tetragonal BaSrTi<sub>2</sub>O<sub>6</sub> in P4mm, +1.2% uniaxial strain along [100] by rigid-ion Morse (force field) -> volume 12.5 Å³/atom
VSeTe, sheet, +1% uniaxial strain along a shortest lattice vector by PET-OMat-S+D3(BJ) (machine-learned potential) -> total energy per atom referenced to zero strain 0.536 meV per atom, uniaxial stress (tension positive) 0.509 N/m
GeSi2O6 in C2, -2% uniaxial strain along [100] by PBE -> total energy per atom referenced to zero strain 1.245 meV per atom, uniaxial stress (tension positive) -1.277 GPa
monoclinic W<sub>4</sub>S<sub>5</sub>Se<sub>3</sub> in Cm, +1% biaxial strain in the (100) plane by PBE+D3(BJ) -> total energy per atom referenced to zero strain 2.937 meV per atom, direction-averaged in-plane stress σ<sub>ip</sub> (positive for tension) 2.644 GPa
Bi<sub>2</sub>ScIn<sub>3</sub>Sb<sub>2</sub>Te<sub>12</sub>, sheet, +3% biaxial strain in its plane by PBE -> calculated E<sub>g</sub> 0.28 eV
trigonal Ga<sub>2</sub>AlN<sub>3</sub> in P3m1, at 3 GPa by PBEsol -> direction-averaged hole mass m<sub>h</sub> (harmonic mean) 0.614 mₑ
rhombohedral Al<sub>2</sub>S<sub>3</sub> in R-3c by PBE -> modulus of rigidity (Hill average) 53.59 GPa, Hill-averaged Young's modulus 135.6 GPa, elastic stiffness constant C<sub>11</sub> 174.2 GPa, elastic stiffness constant C<sub>12</sub> 65.74 GPa, elastic stiffness constant C<sub>13</sub> 51.64 GPa
orthorhombic YGaAlN<sub>3</sub> in Imm2, on the lattice of InGaAlN3 by PBEsol -> calculated E<sub>g</sub> 1.34 eV
wurtzite SiGe in P63mc, -1.5% uniaxial strain along [11-20] by PET-OMAD-S (machine-learned potential) -> lowest optical phonon frequency at Γ (imaginary shown as negative) 66.71 cm-1
SnSi3O8 in C2 by PBE -> m<sub>e</sub>* 0.81 mₑ
cubic MgCuAl<sub>4</sub>O<sub>8</sub> in F-43m, -2% uniaxial strain along [001] by PBEsol -> density of states within about 0.4 eV of the Fermi energy 0.235 states/eV per atom, spin polarization P close to the Fermi level -76.73 %, maximum atom-resolved spin moment 0.609 μB, total energy per atom referenced to zero strain 1.074 meV per atom, uniaxial stress (tension positive) -1.849 GPa
InAl2As3 in Imm2 by PBE -> calculated E<sub>g</sub>^dir 0.840 eV
beta-CuCl, +0.8% uniaxial strain along [1-100] by LDA (remark: doubtful: it includes the strain energy of another functional's geometry) -> total energy per atom referenced to zero strain 1.607 meV per atom
VNbO4 in P21 by HSE06+D3(BJ) -> maximum atom-resolved spin moment 1.532 μB
tetragonal YSc<sub>2</sub>AlN<sub>4</sub> in I-4m2 by SevenNet-0+D3(BJ) (machine-learned potential) -> formation energy per atom -1.71 eV/atom
orthorhombic BaCaTi<sub>2</sub>O<sub>6</sub> in Cmcm by LAK (remark: doubtful) -> direction-averaged hole mass m<sub>h</sub> (harmonic mean) 1.640 mₑ